Task: estimate the PBE0-D3(BJ)/SMD//B3LYP-D4 result for Si–N bond cleavage in SiF$_3$-N(SiH$_3$)$_2$ (silicon nitride cluster model) via acid hydrolysis with aqueous H$_3$O⁺ (2 extra explicit H2O, [etchant] = 1 M, associative pathway) (remark: this method missed its lab check; in ωB97M-V/SMD it lies below a neighboring minimum, so is no barrier from that side).
Answer: Gibbs free energy of TS3 (H transfer) relative to the separated reactants at 25 °C 34.9 kJ mol⁻¹

Q: What does LC-ωPBE-D3(BJ)/SMD//B3LYP-D4 give for the aqueous cleavage of the Si-N bond of SiF2-NH in the ring SiF2NH(SiH2NH)3 (a cluster model of silicon nitride) by HF2⁻ (3 further explicit waters, etchant at 1 mol/L, associative path) (remark: this method missed its lab check)?
A: The G(TS3, Si-O forming) − G(separated reactants) at 25 °C is 29.7 kJ mol⁻¹, the ΔG(separated reactants → adduct Int4) at 25 °C is 9.8 kJ mol⁻¹, the Gibbs free energy of TS4 (Si–N cleavage and H transfer) relative to the separated reactants at 25 °C is 25.5 kJ mol⁻¹ and the Gibbs energy ΔG of the post-reactive complex relative to the reactants at infinite separation (25 °C) is -55.8 kJ mol⁻¹.